Simulation summary

RPBE predicts that an interfacial Ge dangling bond (Si₂Ge back-bonds) at SiO₂ on unstrained Si₀.₅Ge₀.₅(001) (0.9 Å into the Si0.5Ge0.5 from interface 1, total charge 0, reaction: Ge• + H2S → Ge-SH + H) (remark: one path at one site in one model; the released atom ends up bonded, not free; the top is that of the reactants' approach, before the bond breaks; r2SCAN's zero-point terms may not suit the hybrids; not checked against measurements) has an E_TS relative to neutral DB + H₂S(g) of 1.74 eV.

r2SCAN+rVV10 predicts that a near-interface Si dangling bond with three C neighbours in SiO₂ on the polar 4H-SiC surfaces (0.8 Å into the 4H-SiC from interface 1, the Si face, (0001), of 4H-SiC against SiO2, total charge 0, reaction: Si• + H2S → Si-SH + H) (remark: one path at one site in one model; more than one step, with one saddle converged; not checked against measurements) has an E_TS relative to neutral DB + H₂S(g) of 1.82 eV.